DFT results

Within r2SCAN+rVV10, pristine GaAs(110) after adsorption of 8.9 HF/nm² (simulation cell with a 1.35 nm² cross-section parallel to the surface) (remark: from a provisional projection) is found to have a back-bond strength as mean ICOHP before modification, As–Ga bonds that stay intact at surface As bonding to 1 added H of -5.25 eV and a final-state average ICOHP of the unbroken back bonds to Ga of surface As atoms having 1 added H neighbours of -5.04 eV. rearranged bare β-Ga2O3(010) after HF adsorption to a coverage of 5.1 nm⁻² (simulation cell with a 1.37 nm² cross-section parallel to the surface) was studied in r2SCAN+rVV10 (remark: a rebuilt layer, which a real surface needn't reach; from a provisional projection), where its back-bond strength as mean ICOHP before modification, O–Ga bonds that stay intact at surface O bonding to 1 added H equals -5.88 eV and its final-state average ICOHP of the unbroken back bonds to Ga of surface O atoms having 1 added H neighbours equals -5.37 eV.